Sn3TiS8 (#164), antimony-for-sulfur substitution (site 3 of 4), 1/24 substitution
functional: r2SCAN+D3(BJ)
lattice constant a: 3.610 Å
lattice constant c: 23.81 Å
mean distance from the doped site to its 3 nearest neighbours: 2.891 Å
change in volume per atom: 1.622 %

A15 Nb3Ge, scandium-for-niobium substitution, with 4.17% scandium
functional: r2SCAN
lattice constant a: 5.159 Å
mean distance from the doped site to its 14 nearest neighbours: 3.037 Å
change in volume per atom: 0.658 %

Pd7Te (#225), platinum-for-palladium substitution (next to 10 Pd and 2 Te), with 14.3% platinum
functional: r2SCAN
lattice constant a: 7.955 Å
mean distance from the doped site to its 12 nearest neighbours: 2.813 Å
change in volume per atom: 0.309 %

ordered Sc0.5Ga0.25Al0.25N (#10), tin-for-aluminum substitution, 1/4 substitution
functional: r2SCAN
lattice constant a: 5.305 Å
lattice constant b: 3.091 Å
lattice constant c: 5.360 Å
mean distance from the doped site to its 6 nearest neighbours: 2.177 Å
change in volume per atom: 2.324 %

Hf4ZrRh (P4/mmm)
functional: r2SCAN
lattice constant a: 3.225 Å
lattice constant c: 11.89 Å
density: 12.19 g/cm³
mean distance to the nearest neighbour: 2.961 Å
shortest distance between two atoms: 2.808 Å

ScAgAs2 (P4/nmm)
functional: r2SCAN
lattice constant a: 3.840 Å
lattice constant c: 10.16 Å
density: 6.709 g/cm³
mean distance to the nearest neighbour: 2.765 Å
shortest distance between two atoms: 2.715 Å

SbS2 (#12), tin-for-antimony substitution (site 2 of 2), 1/12 substitution
functional: r2SCAN+D3(BJ)
lattice constant a: 15.35 Å
lattice constant b: 3.901 Å
lattice constant c: 11.60 Å
mean distance from the doped site to its 5 nearest neighbours: 2.706 Å
change in volume per atom: -0.562 %

NiYGeSi (#63)
functional: r2SCAN
lattice constant a: 4.016 Å
lattice constant b: 16.68 Å
lattice constant c: 4.006 Å
density: 6.148 g/cm³
mean distance to the nearest neighbour: 2.487 Å
shortest distance between two atoms: 2.298 Å